La2MnO6Sr [Cmcm, #63] / HSE06 / largest local moment: 2.58 μB / magnetization: 0.00 T / lowest energy among non-FM spin configurations, referenced to FM: -47 meV per magnetic atom
LaPtSb [F-43m] / QSGW / smallest direct gap from quasiparticle self-consistent GW: 0.69 eV